tetragonal Rh4IrPt4 (I4/mmm); DFT (r2SCAN) (remark: metallic, and in good metals electrons carry most of the heat); bulk modulus divided by modulus of rigidity 2.29; compressional wave velocity 5.09 km/s; shear wave velocity 2.67 km/s; mean sound speed 2.99 km/s; Debye temperature 365 K; theoretical minimum κL 0.98 W/(m·K)
monoclinic Co2Mn3S8 (C2/m); DFT (r2SCAN); bulk modulus divided by modulus of rigidity 1.63; compressional wave velocity 5.09 km/s; shear wave velocity 2.96 km/s; mean sound speed 3.28 km/s; Debye temperature 375 K; theoretical minimum κL 0.90 W/(m·K)
Ba4MnGa2S6F4 (Cmce); DFT (r2SCAN); bulk modulus divided by modulus of rigidity 1.96; compressional wave velocity 4.43 km/s; shear wave velocity 2.44 km/s; mean sound speed 2.72 km/s; Debye temperature 290 K; theoretical minimum κL 0.66 W/(m·K)
monoclinic CaN (C2/m); DFT (r2SCAN); bulk modulus divided by modulus of rigidity 1.50; compressional wave velocity 6.42 km/s; shear wave velocity 3.81 km/s; mean sound speed 4.22 km/s; Debye temperature 484 K; theoretical minimum κL 1.2 W/(m·K)
monoclinic NaZnPO4 (P21/c); DFT (r2SCAN); bulk modulus divided by modulus of rigidity 2.46; compressional wave velocity 5.03 km/s; shear wave velocity 2.58 km/s; mean sound speed 2.90 km/s; Debye temperature 361 K; theoretical minimum κL 0.99 W/(m·K)
tetragonal K4Ge9O20 (I41/a); DFT (r2SCAN); bulk modulus divided by modulus of rigidity 1.68; compressional wave velocity 5.18 km/s; shear wave velocity 2.98 km/s; mean sound speed 3.31 km/s; Debye temperature 407 K; theoretical minimum κL 1.1 W/(m·K)
orthorhombic HfZr5Zn6 (Cmmm); DFT (r2SCAN) (remark: metallic, and in good metals electrons carry most of the heat); bulk modulus divided by modulus of rigidity 2.20; compressional wave velocity 4.90 km/s; shear wave velocity 2.61 km/s; mean sound speed 2.91 km/s; Debye temperature 329 K; theoretical minimum κL 0.81 W/(m·K)
trigonal Zr3Te4S2 (P3m1); r²SCAN+rVV10 (remark: metallic, and in good metals electrons carry most of the heat); bulk modulus divided by modulus of rigidity 1.45; compressional wave velocity 3.23 km/s; shear wave velocity 1.94 km/s; mean sound speed 2.14 km/s; Debye temperature 209 K; theoretical minimum κL 0.43 W/(m·K)
monoclinic La3AgAl3 (C2/m); DFT (r2SCAN) (remark: metallic, and in good metals electrons carry most of the heat); bulk modulus divided by modulus of rigidity 1.95; compressional wave velocity 3.43 km/s; shear wave velocity 1.89 km/s; mean sound speed 2.11 km/s; Debye temperature 212 K; theoretical minimum κL 0.46 W/(m·K)
AgSnGeS4 (Imma); DFT (r2SCAN) (remark: metallic, and in good metals electrons carry most of the heat); bulk modulus divided by modulus of rigidity 4.66; compressional wave velocity 4.30 km/s; shear wave velocity 1.76 km/s; mean sound speed 1.99 km/s; Debye temperature 212 K; theoretical minimum κL 0.56 W/(m·K)
orthorhombic Fe3Rh4Zn (Pmmm); DFT (r2SCAN) (remark: metallic, and in good metals electrons carry most of the heat); bulk modulus divided by modulus of rigidity 2.09; compressional wave velocity 5.87 km/s; shear wave velocity 3.17 km/s; mean sound speed 3.54 km/s; Debye temperature 444 K; theoretical minimum κL 1.2 W/(m·K)
ZrTeSe4 (P2/m); r²SCAN+rVV10; bulk modulus divided by modulus of rigidity 1.55; compressional wave velocity 3.28 km/s; shear wave velocity 1.93 km/s; mean sound speed 2.14 km/s; Debye temperature 212 K; theoretical minimum κL 0.44 W/(m·K)
RhPt6Ga (Fmmm); DFT (r2SCAN) (remark: metallic, and in good metals electrons carry most of the heat); bulk modulus divided by modulus of rigidity 3.92; compressional wave velocity 4.26 km/s; shear wave velocity 1.86 km/s; mean sound speed 2.10 km/s; Debye temperature 254 K; theoretical minimum κL 0.73 W/(m·K)
orthorhombic TlEuPS4 (Pnma); r²SCAN+rVV10; bulk modulus divided by modulus of rigidity 2.45; compressional wave velocity 3.01 km/s; shear wave velocity 1.55 km/s; mean sound speed 1.74 km/s; Debye temperature 178 K; theoretical minimum κL 0.40 W/(m·K)
hexagonal LaPt4Cu (P-6m2); DFT (r2SCAN) (remark: metallic, and in good metals electrons carry most of the heat); bulk modulus divided by modulus of rigidity 3.00; compressional wave velocity 4.15 km/s; shear wave velocity 1.99 km/s; mean sound speed 2.24 km/s; Debye temperature 254 K; theoretical minimum κL 0.66 W/(m·K)
triclinic CuAuZn6 (P-1); DFT (r2SCAN) (remark: metallic, and in good metals electrons carry most of the heat); bulk modulus divided by modulus of rigidity 2.66; compressional wave velocity 4.10 km/s; shear wave velocity 2.05 km/s; mean sound speed 2.30 km/s; Debye temperature 281 K; theoretical minimum κL 0.77 W/(m·K)
Pt3IrS8 (R-3m); r²SCAN+rVV10 (remark: metallic, and in good metals electrons carry most of the heat); bulk modulus divided by modulus of rigidity 2.46; compressional wave velocity 3.44 km/s; shear wave velocity 1.77 km/s; mean sound speed 1.98 km/s; Debye temperature 220 K; theoretical minimum κL 0.54 W/(m·K)
rhombohedral La2Pd6As (R-3m); DFT (r2SCAN) (remark: metallic, and in good metals electrons carry most of the heat); bulk modulus divided by modulus of rigidity 3.88; compressional wave velocity 4.11 km/s; shear wave velocity 1.80 km/s; mean sound speed 2.03 km/s; Debye temperature 227 K; theoretical minimum κL 0.60 W/(m·K)
hexagonal Ti4NiGaN2 (P-6m2); DFT (r2SCAN) (remark: metallic, and in good metals electrons carry most of the heat); bulk modulus divided by modulus of rigidity 2.01; compressional wave velocity 7.20 km/s; shear wave velocity 3.94 km/s; mean sound speed 4.39 km/s; Debye temperature 566 K; theoretical minimum κL 1.6 W/(m·K)
orthorhombic Ca5Sn2As6 (Pbam); r²SCAN+rVV10; bulk modulus divided by modulus of rigidity 2.44; compressional wave velocity 4.18 km/s; shear wave velocity 2.15 km/s; mean sound speed 2.41 km/s; Debye temperature 244 K; theoretical minimum κL 0.55 W/(m·K)
gamma-Y2Si2O7; DFT (r2SCAN); bulk modulus divided by modulus of rigidity 2.16; compressional wave velocity 7.56 km/s; shear wave velocity 4.04 km/s; mean sound speed 4.52 km/s; Debye temperature 573 K; theoretical minimum κL 1.6 W/(m·K)
Ta2Ga3Al3 (P-4m2); DFT (r2SCAN) (remark: metallic, and in good metals electrons carry most of the heat); bulk modulus divided by modulus of rigidity 1.35; compressional wave velocity 5.77 km/s; shear wave velocity 3.52 km/s; mean sound speed 3.89 km/s; Debye temperature 463 K; theoretical minimum κL 1.1 W/(m·K)
rhombohedral La2TeI2 (R-3m); r²SCAN+rVV10 (remark: metallic, and in good metals electrons carry most of the heat); bulk modulus divided by modulus of rigidity 2.55; compressional wave velocity 2.45 km/s; shear wave velocity 1.24 km/s; mean sound speed 1.39 km/s; Debye temperature 123 K; theoretical minimum κL 0.24 W/(m·K)
monoclinic Cu8Fe2O5(PO4)4 (C2); r²SCAN+U; bulk modulus divided by modulus of rigidity 2.00; compressional wave velocity 6.35 km/s; shear wave velocity 3.48 km/s; mean sound speed 3.88 km/s; Debye temperature 506 K; theoretical minimum κL 1.4 W/(m·K)
cubic Ca2HgPb (Fm-3m); DFT (r2SCAN); bulk modulus divided by modulus of rigidity 1.29; compressional wave velocity 3.31 km/s; shear wave velocity 2.04 km/s; mean sound speed 2.25 km/s; Debye temperature 219 K; theoretical minimum κL 0.44 W/(m·K)
orthorhombic MgIrGa2 (Cmcm); DFT (r2SCAN) (remark: metallic, and in good metals electrons carry most of the heat); bulk modulus divided by modulus of rigidity 2.87; compressional wave velocity 4.16 km/s; shear wave velocity 2.03 km/s; mean sound speed 2.28 km/s; Debye temperature 266 K; theoretical minimum κL 0.70 W/(m·K)
monoclinic La2RhGa3 (Cm); DFT (r2SCAN) (remark: metallic, and in good metals electrons carry most of the heat); bulk modulus divided by modulus of rigidity 3.08; compressional wave velocity 3.77 km/s; shear wave velocity 1.79 km/s; mean sound speed 2.02 km/s; Debye temperature 213 K; theoretical minimum κL 0.51 W/(m·K)
VFe4Ir (C2/m); DFT (r2SCAN) (remark: metallic, and in good metals electrons carry most of the heat); bulk modulus divided by modulus of rigidity 1.83; compressional wave velocity 5.61 km/s; shear wave velocity 3.15 km/s; mean sound speed 3.51 km/s; Debye temperature 449 K; theoretical minimum κL 1.2 W/(m·K)
orthorhombic ScCo2SiC (Cmcm); DFT (r2SCAN) (remark: metallic, and in good metals electrons carry most of the heat); bulk modulus divided by modulus of rigidity 2.11; compressional wave velocity 7.50 km/s; shear wave velocity 4.04 km/s; mean sound speed 4.51 km/s; Debye temperature 589 K; theoretical minimum κL 1.7 W/(m·K)
monoclinic K3FeSe3 (P21/c); r²SCAN+rVV10; bulk modulus divided by modulus of rigidity 2.23; compressional wave velocity 3.16 km/s; shear wave velocity 1.67 km/s; mean sound speed 1.87 km/s; Debye temperature 180 K; theoretical minimum κL 0.38 W/(m·K)
GdRhIn2 (Cmcm); DFT (r2SCAN) (remark: metallic, and in good metals electrons carry most of the heat); bulk modulus divided by modulus of rigidity 3.08; compressional wave velocity 3.80 km/s; shear wave velocity 1.81 km/s; mean sound speed 2.04 km/s; Debye temperature 217 K; theoretical minimum κL 0.53 W/(m·K)
orthorhombic KSrPS4 (Pnma); r²SCAN+rVV10; bulk modulus divided by modulus of rigidity 3.30; compressional wave velocity 3.50 km/s; shear wave velocity 1.63 km/s; mean sound speed 1.83 km/s; Debye temperature 185 K; theoretical minimum κL 0.43 W/(m·K)